Formula	Symmetry	Theory	Calculated band gap [eV]
CuGe2	C2/m	HSE06 hybrid DFT	0.00